Simulation summary

HSEsol run on rhombohedral LiF₂H (R3̄m), +1.5% biaxial strain parallel to (112̄0) finished: calculated smallest direct gap = 10.41 eV
r²SCAN run on Cs3SeO4F (I4/mcm) finished: volume = 22.5 Å³ per atom
DFT-LDA run on CN2OS2 (P212121) (remark: doubtful: it includes the strain energy of another functional's geometry) finished: energy of formation = 0.05 eV per atom
r²SCAN run on rhombohedral YRu (R3̄m) finished: bulk modulus = 101 GPa
DD-r2SCANH run on trigonal Sr₃Al₃Si₂SbO₁₄ (P321) finished: calculated band gap = 7.77 eV
vdW-DF3-opt2 run on rhombohedral Sr₃Ca₅Ni₂S₁₂ (R32) finished: hole mass (harmonic mean over directions) = 0.670 m_e
DFT-LDA run on monoclinic RhSb₃Se₃S₅ (Cm) (remark: doubtful: it includes the strain energy of another functional's geometry) finished: energy of formation = -0.37 eV per atom
HSE run on triclinic Fe₁₀MnCo (P1̄) finished: density of states within about 0.4 eV of the Fermi level = 0.383 states/eV per atom, spin polarisation near the Fermi level = -41.77 %, largest spin moment on one atom = 3.935 μB
Stillinger-Weber (force field) run on rhombohedral Cd₆ZnS₂Se₅ (R3m) (remark: without LO-TO splitting) finished: top optical phonon = 363 cm⁻¹
GGA-PBEsol run on Ir5CoAl4 (P4/mmm), +1% biaxial strain in the (001) plane finished: density of states within about 0.2 eV of the Fermi level = 0.548 states/eV per atom, spin polarisation near the Fermi level = -57.50 %, largest spin moment on one atom = 1.946 μB, magnetocrystalline anisotropy (positive for an easy axis) = 0.331 meV/atom, magnetocrystalline anisotropy per volume (positive for an easy axis) = 3.973 MJ/m³, orbital moment of the most magnetic element = 0.024 μB
GGA-PBEsol run on tetragonal Tl₂MnF₅ (P4/mmm) finished: net moment = 0.50 μB per atom
MEAM (force field) run on orthorhombic Mn₃Fe₂Ni₂ (Imm2) finished: shear modulus (Hill average) = 53.19 GPa, Young's modulus (Hill average) = 143.3 GPa, Poisson's ratio (Hill average) = 0.347, longitudinal speed of sound in a polycrystal = 5.376 km/s, transverse speed of sound in a polycrystal = 2.600 km/s, elastic Debye temperature = 381.3 K
WC run on cubic Mg₂Pd₆B (Fm3̄m) finished: density of states within about 0.2 eV of the Fermi level = 0.380 states/eV per atom
r²SCAN run on PdPt2Sb2 (R-3m), -2% uniaxial strain along [11-20] finished: density of states within about 0.2 eV of the Fermi level = 0.355 states/eV per atom, energy relative to the unstrained cell = 1.646 meV/atom, uniaxial stress, positive in tension = -1.371 GPa
MACE-MPA-0 (machine-learned potential) run on monoclinic Ti₃N₂O (C2/m), lattice parameters set to Ti₃C₂O values finished: bulk modulus = 195 GPa
r²SCAN run on hexagonal Hf₂ZrMo₃N₆ (P6̄2m) finished: lattice constant a = 5.114 Å, lattice constant c = 5.820 Å, density = 10.33 g/cm³, mean distance to the nearest neighbour = 2.200 Å
SevenNet-0 (machine-learned potential) run on YCu2O4 (I41/a) finished: lowest optical phonon at the zone centre (negative if imaginary) = 133.4 cm⁻¹
GGA-PBEsol run on orthorhombic Si₄CSn₃ (Pmm2), (001) in-plane biaxial strain of +2%, no out-of-plane cell relaxation finished: density of states within about 0.2 eV of the Fermi level = 0.209 states/eV per atom, energy relative to the unstrained cell = 7.894 meV/atom, mean in-plane stress, positive in tension = 2.956 GPa
GGA-PBEsol run on hexagonal Y₃RuTl₃Ge₂ (P6̄2m) finished: lowest optical phonon at the zone centre (negative if imaginary) = 68.67 cm⁻¹
MACE-MPA-0 (machine-learned potential) run on monoclinic Fe₃Co₂Ni (C2/m), pressurized to 9 GPa finished: volume = 10.9 Å³ per atom
r²SCAN run on tetragonal Sc₄In₃N₇ (I4/mmm), pressurized to 12 GPa finished: mean electron mass = 0.32 electron masses
HISS run on monoclinic Ti₂CoSb (P2₁/m), lattice parameters set to Zr₂CoSb values finished: density of states within about 0.2 eV of the Fermi level = 0.380 states/eV per atom
EAM (force field) run on orthorhombic Fe₂Co₃PtNi₂ (Cmmm) (remark: without LO-TO splitting) finished: top optical phonon = 300 cm⁻¹
N12 run on rhombohedral LiCa₂AgCl₆ (R3), pressurized to 2 GPa finished: onset of strong absorption (10 per μm) = 5.306 eV, reflectance at 589 nm = 9.176 %, refractive index at 589 nm = 1.869, extinction coefficient at 589 nm = 0.000, refractive index at 193 nm = 2.509, extinction coefficient at 193 nm = 0.523